formula	symmetry	case	method	remark	result
DyScSe3	Pnma	(121) surface	r2SCAN	4f levels left out	E_vac − E_VBM 5.9 eV
C4MoV4	I4/m, #87	(130) face	r2SCAN	-	surface energy 1.9 J/m2